| Compound | Space group | Case | Functional | Remark | Calculated band-gap energy [eV] | experimental value |
|---|---|---|---|---|---|---|
| Cs2Pt3S2Se2 | No. 42 | uniaxially strained by +3% along [100] | WC | - | 1.3 | - |
| GaSeTeTl | No. 156 | - | r2SCAN+D3(BJ) | - | 0.0 | - |
| InAlN2 | Cm | -1.5% uniaxial strain along [100] | DFT (LDA) | - | 1.3 | Al0.5In0.5N (alloy, wurtzite, P63mc): optical gap = 2.56 eV (film, sputtered on sapphire, degenerate n-type 10^20-10^21 cm-3, Burstein-Moss shifted) |
| tin zirconium titanium oxide (Sn2ZrTiO6) | No. 225 | - | DFT (r2SCAN) | - | 2.1 | - |
| Al3As4In2Sb | No. 160 | - | DFT (PBEsol) | - | 0.3 | - |
| BrNTi | No. 65 | 6 GPa | DFT (r2SCAN) | - | 0.0 | - |
| BaBr2F2Mg | No. 8 | - | DFT (PBEsol) | - | 4.0 | - |
| MoNSiW | No. 25 | uniaxially strained by +1% along [010] | DFT (r2SCAN) | - | 0.0 | - |
| MgCdZnO3 | P3m1 | -1% biaxial strain in the (0001) plane | HSE06@PBE | - | 2.7 | - |
| NbF5 | I4/m | on the lattice of BiF5 | GW (G0W0@PBEsol) | - | 8.3 | - |
| AlB2N3 | No. 8 | uniaxially strained by +1% along [001] | HSE06@PBE | - | 4.2 | - |
| cadmium mercury zinc telluride (Cd3Hg2Zn2Te7) | No. 160 | - | PW91 | - | 0.3 | - |
| indium gallium aluminum phosphide (In2GaAlP4) | No. 160 | - | DFT (r2SCAN) | - | 1.3 | Al0.25Ga0.25In0.5P (alloy, F-43m): band gap = 2.25 eV (disordered alloy, at direct-indirect crossover composition) |
| CsMgF3 | Pm-3m | +3% uniaxial strain along [111], other dimensions held | PBE+D3(BJ) | - | 6.6 | - |
| W2MoO9 | P-3m1 | - | HSE06@PBE | - | 1.9 | - |
| C2SiTi | No. 186 | 8 GPa | DFT (LDA) | - | 0.9 | - |
| Ag3Ca3PSb2 | No. 174 | keeping the Ca3Ag3PAs2 lattice | hybrid DFT (HSE06) | - | 0.2 | - |
| ZrTi3O8 | C2/m | at 6 GPa | hybrid DFT (HSE06) | - | 3.5 | - |
| Al3AsBi3In | No. 8 | - | DFT (r2SCAN) | - | 0.0 | - |
| 4H-CSi | - | uniaxially strained by +1% along [0001] | GW (G0W0@PBE) | - | 3.0 | unstrained CSi (4H, P63mc): band gap = 3.27 eV (298 K) |
| La4PdNiO8 | C2/m | at 1.5 GPa | r2SCAN+rVV10 | not the ground state | 0.0 | - |
| β-O7V2Zn2 | - | biaxially strained by +2% in the (010) plane | DFT (PBEsol) | - | 2.0 | - |
| antifluorite Na2O | - | - | DFT (r2SCAN) | - | 2.6 | - |
| GeO2 | No. 9 | biaxially strained by +0.75% in the (001) plane | HSE06@PBE | - | 5.1 | unstrained GeO2 (rutile, P42/mnm): band gap = 4.68 eV |
| indium scandium gallium nitride (InSc2GaN4) | No. 119 | - | DFT (LDA) | - | 1.4 | - |
| CdO2SeTi | No. 123 | - | RPBE | - | 0.0 | - |
| AlGa2InN6Y2 | No. 1 | uniaxially strained by +0.75% along [001] | HSE06@PBE | - | 3.5 | - |
| nickel silicide (NiSi2) | No. 225 | biaxially strained by +2% in the (001) plane | DFT (PBE) | - | 0.0 | - |
| ordered Ge0.9Si0.1 | No. 119 | +2.4% biaxial strain parallel to (001), zero out-of-plane strain | DFT (PBEsol) | - | 0.0 | - |
| WMo2ReS8 | P-6m2 | +1% uniaxial strain along [11-20] | PW91 | - | 0.0 | - |
| Al2MgO6Si | No. 164 | biaxially strained by -3% in the (0001) plane | r2SCAN0 | - | 5.4 | - |
| tin lead oxide (Sn3PbO4) | - | isolated sheet, uniaxially strained in-plane by -1.6%, normal to a shortest lattice vector | HSE06@PBE | - | 3.6 | - |